compound; symmetry; system; method; remark; result
In-Zn-O in the amorphous phase (In:Zn at. ratio 1:3); -; "H atom (neighbours In at 1.82 Å (which has 4 O), Zn at 1.93 Å (3 O), Zn at 2.22 Å (4 O); nearest O at 2.58 and 2.73 Å) at an O vacancy holding two H (charge 0; as two H on metals; the missing O was bonded to 1 In and 3 Zn; nearest metals In at 2.0 Å, Zn at 2.1 Å, Zn at 2.1 Å, Zn at 2.3 Å and In at 3.3 Å)"; HSE06 on r²SCAN geometries; "such values missed their lab check, which had only other elements; a learned potential made the glass"; "C_Q (e²qQ/h) of ²H 0.047 MHz; asymmetry parameter η of the electric field gradient tensor 0.57"
monoclinic zirconia; -; nitrogen-nitrogen pair (N_O–N_O), charge +3, spin 1/2, on the O site with 3 Zr at a mean 2.09 Å and the O site with 3 Zr at a mean 2.09 Å, about C1 symmetry, nucleus: Zr with 5 O at 2.01 to 2.13 Å and 2 N at 2.30 to 2.36 Å, 2.3 Å from the atom with the most spin; HSE06; -; f-projected spin magnetization within the atom's PAW sphere 0.002 electrons
amorphous Si2N2O surface with 1.7 NH2/nm², 3.4 OH/nm² and 3.4 NH/nm²; -; "etch step (*O)Si(OH)3 + H2O(g) → *OH + Si(OH)4(g) (H2O breaking the last Si-O back bond, with a neighbouring group of the surface as the proton's relay; once the site has reacted with 2 H2O), at the Si that starts bonded to O at 1.62, O at 1.62, O at 1.63 and O at 1.63 Å, whose 1.62 Å bond breaks, 1.18 nm² cell"; RPBE//r²SCAN+rVV10; "r2SCAN+rVV10 missed its lab check on barriers; its edge-sharing tetrahedra may be unusually reactive; one patch of a glass that a learned potential made; one site of one small amorphous model; the surface is metastable, as it has a lower form"; "E(TS) − E(adsorbed reactants) 1.17 eV; ETS (relative to separated reactants) 1.16 eV; backward barrier from the surface-bound products 1.02 eV; overall reaction barrier, taken as the greatest climb from any state to a later one on the energy profile including desorption 1.17 eV"
the reaction NH3* → NH2* + H* on Mo(321) precovered with 3.0 (CH3)3CN per nm²; -; 1.67 nm² cell; rev-vdW-DF2; "not checked against measurements; the layer rearranges into a lower form than its reference; the layer has a lower arrangement that the search missed; the search may have missed a lower arrangement of the layer"; reaction energy E_rxn, non-interacting separate adsorbates -1.37 eV
clean, distorted cubic TaN(100) surface; -; N atom (bonded to H and 2 C, and to Ta of the surface) of intact adsorbed pyrrole, coverage 0.65 per nm²; RPBE ΔSCF on r²SCAN+rVV10 geometries; "not checked against measurements; the thin slab distorts; the surface is metastable, as it has a lower form; the slab is probably too thin, so it may be 0.4 eV off"; core-level N 1s binding-energy shift (relative to N bonded to H and 2 C in gaseous pyrrole, after adding the adsorbate-free surface's work function) -2.90 eV
polar orthorhombic HfO2 (space group 29) with a cation-site Ti fraction of 6.25%; -; clamped to the polar phase's (001) plane at +2% biaxial strain, in its own lowest orientation, one quasi-random Hf30Ti2O64 cell; r2SCAN; not checked against measurements; "min(apc, bpc, cpc) 4.969 angstrom; length of the middle pseudocubic axis 5.111 angstrom; longest pseudocubic lattice parameter 5.347 angstrom"
α-alumina; -; carbon-yttrium pair (C_Al–Y_Al), charge +2, C1 symmetry, local vibrational mode: the 3rd highest of 3, mostly of atoms other than the defect's C; HSE06 at r²SCAN's lattice; its lab check passed, but had no case like this; harmonic wavenumber 1090 cm^-1
a free-standing (010) film of 6 cation layers cut from polar orthorhombic (Pca21) ZrO2; -; polar axis c, 2×1 cell, bare, doped with 2 Gd for Zr and 1 O vacancy per 54 Å² cell, dopants in the outermost cation layer; PBEsol on r²SCAN+rVV10 geometries; not checked against measurements; "solution energy relative to bixbyite Gd2O3 and monoclinic ZrO2 -0.051 eV per Gd; dopant-induced shift in the vacuum-level step ΔE_vac (dopant side minus far side) -1.50 eV"
NaCl-type GaN with 37.5% Zn and 12.5% Mo substitution on the cation sublattice; -; stress-free, one quasi-random Ga24Zn18Mo6N48 cell; LDA; "the same calculation in r2SCAN+rVV10 missed its lab check; a structure has almost no gap, so the k-mesh may be too coarse"; E − Ewz 489.2 meV per formula unit
hexagonal niobium disilicide; #180; cadmium on the silicon site (Cd_Si); r2SCAN; -; "partial charge on cadmium from Bader analysis -0.14 e; local magnetic moment on Cd 0 μ_B; relaxation volume 8.9 Å³; d_min(Cd-Si) 2.64 angstrom; d_min(Cd-Nb) 2.72 angstrom"
MgZnO2 (Pmc21) with Ce on 6.25% of the Zn sites (1.3×10²¹ cm⁻³); -; ordered alloy, periodic array of neutral dopants, at the undoped r2SCAN lattice, no spin-orbit coupling; LAK on r²SCAN geometries; the same calculation in HSE06 missed its lab check; "Burstein–Moss shift ΔEBM (undoped host, rigid bands, same electron concentration) 1.094 eV; optical effective mass of the undoped host in the rigid-band approximation at the same electron concentration 0.505 m0; rigid-band unscreened plasma energy of the pristine host at equal electron density 1.90 eV"
SiH2(NHtBu)2 adsorbed on Ge(100)-(2×1), with one OH and one H on each dimer, and every OH on the same side of the row; -; coverage 0.39 per nm², reacted: split into SiC8H22N2O (with OH from the surface, unbound) and H (on Ge), 1 Si-H bond opened; rev-vdW-DF2//r²SCAN+rVV10; "not checked against measurements; other products may be lower"; reactive adsorption energy E_ads vs. gas-phase adsorbate (more negative = stronger binding) -1.41 eV
amorphous HfO2 film on amorphous InGaZn4O7; -; "O atom (bonded to 1 H at 0.97 Å and 2 Hf at 2.24 to 2.31 Å; bonded to the added H; 0.3 Å into the amorphous HfO2 from the interface) at an O vacancy with added 2 H (charge +4; 0.5 Å into the amorphous InGaZn4O7 from the interface) in a stack"; PBEsol ΔSCF on HSE06 geometries; "atoms' shifts narrowly missed their lab check; one small model of the interface; includes a wider rearrangement of the stack; an unsure alignment; atoms move off their sites; the passivant doesn't stay bonded at the defect; the defect has rebonded away from its first site"; "EB − ⟨EB⟩ for O 1s (average taken inside the amorphous HfO2 without the defect) 2.14 eV; oxygen 1s chemical shift excluding final-state screening, referred to the average photoemission line inside the amorphous HfO2 film without the defect 1.65 eV; total minus initial-state O 1s BE shift, both measured from the mean line inside the amorphous HfO2 with the defect absent 0.49 eV"
a free-standing (001) film of 6 cation layers cut from monoclinic (P21/c) Hf0.5Zr0.5O2; -; Hf and Zr in alternate planes, 2×1 cell, bare, doped with 2 In for Hf and 1 O vacancy per 53 Å² cell, dopants in the second cation layer at the face with the lower vacuum level before doping; one-shot HSE06 on r²SCAN+rVV10 orbitals and geometries; "the same calculation in r2SCAN+rVV10 missed its lab check; includes a lasting rearrangement of the host"; In segregation energy relative to the film centre, negative when favourable -0.216 eV per In
reaction WOF4 + (CH3)3CNH2 → WO((CH3)3CNH)F3 + HF in the gas phase; -; -; transition-state theory with Eckart tunneling on PBE0-D3(BJ)//ωB97X-D3(BJ); the same calculation in ωB97M-V missed its lab check on rates; "log10(k∞/cm³ molecule⁻¹ s⁻¹) at 100 °C -17.7; log10(k∞/cm³ molecule⁻¹ s⁻¹) at 200 °C -17.0; log10(k∞/cm³ molecule⁻¹ s⁻¹) at 300 °C -16.5; log10(k∞/cm³ molecule⁻¹ s⁻¹) at 400 °C -16.1"
hafnon (hafnium silicate); -; fluorine-titanium pair (F_O–Ti_Hf), in its lowest form at each charge; r2SCAN; not checked against measurements; "acceptor level (0/−1) above Ev 5.05 eV; pressure coefficient of the (0/-1) transition level relative to the valence band maximum 39 meV/GPa; shift per unit pressure of the (0/-1) trap depth measured from the conduction band edge, EC − ET -14 meV/GPa"